Simulation summary

HSE06+D3 run on CdI2-type hafnium(IV) selenide, uniaxial [0001] strain of +3% finished: average electron effective mass = 0.46 mₑ
DFT-LDA run on CsSrCO₃F in P6̄m2, under biaxial strain of -1% in the (112̄0) plane finished: average electron effective mass = 0.49 mₑ
SOGGA11 run on Na2ThSb2 in P-3m1 finished: average electron effective mass = 0.43 mₑ
r2SCAN meta-GGA run on barium indium gallium oxide Ba₂InGaO₅ in Cm, under biaxial strain of +0.5% in the (001) plane finished: average electron effective mass = 0.35 mₑ
DFT-LDA run on K₂ZrF₄Br₂ in I4/mmm (remark: doubtful) finished: average electron effective mass = 3.34 mₑ
DFT-LDA run on C10H4Cl2N4S4 in P21/c (remark: doubtful) finished: average electron effective mass = 0.93 mₑ
r²SCAN+rVV10 run on C16H11BrO in P21/c, at 1.5 GPa (remark: doubtful) finished: average electron effective mass = 6.03 mₑ
DFT (PBEsol) run on germanium(IV) sulfide in I4̄2d, +2% (100) biaxial strain, out-of-plane dimension fixed finished: average electron effective mass = 0.83 mₑ
MS0 run on ordered SrTe₀.₂₅Se₀.₇₅ in I4/mmm finished: average electron effective mass = 0.39 mₑ
DFT (PBEsol) run on ordered Hf₀.₄Zr₀.₄Ti₀.₂O₂ in R3m finished: average electron effective mass = 3.03 mₑ
r2SCAN meta-GGA run on magnesium hafnium oxide Mg₂Hf₇O₁₆ in R3̄ finished: average electron effective mass = 0.83 mₑ
rev-vdW-DF2 run on C6H14N8NiO2 in P21/c, at 8 GPa (remark: doubtful) finished: average electron effective mass = 4.10 mₑ
r2SCAN meta-GGA run on tin titanium oxide Sn₂TiO₄ in P4₂/mbc, uniaxial [110] strain of -3% finished: average electron effective mass = 1.48 mₑ
DFT (PBEsol) run on ordered K₂LiAl₀.₅Ga₀.₅P₂ in I222, 8 GPa finished: average electron effective mass = 0.61 mₑ
DFT (PBEsol) run on Tl2CdTiS4 in I-42m finished: average electron effective mass = 0.32 mₑ
DFT-LDA run on C4MnNS5 in C2/c, at 4 GPa (remark: doubtful) finished: average electron effective mass = 2.55 mₑ
DFT (PBEsol) run on YTaN₂O in P3₂21 finished: average electron effective mass = 0.50 mₑ
TASK run on Al5P2Sb3 in Imm2 finished: average electron effective mass = 0.35 mₑ
DFT (PBEsol) run on Mg₂LuSbO₆ in R3, with the lattice vectors of Mg₂ScSbO₆ finished: average electron effective mass = 0.41 mₑ
mBJ run on Sr2AuAsO6 in C2/m, +0.75% biaxial strain in the (010) plane finished: average electron effective mass = 2.72 mₑ
r²SCAN+D3(BJ)-ATM run on C₆H₁₈BGaO in P2₁/c (remark: doubtful: the cell isn't fully relaxed) finished: average electron effective mass = 0.87 mₑ
DFT (PBEsol) run on Zn4As3P5 in P1 finished: average electron effective mass = 0.52 mₑ
r2SCAN meta-GGA run on CsTaF6 in R-3m (remark: doubtful) finished: average electron effective mass = 7.33 mₑ
rev-vdW-DF2 run on Li₂Bi₂ZrO₄Se₂ in I4/mmm finished: average electron effective mass = 0.26 mₑ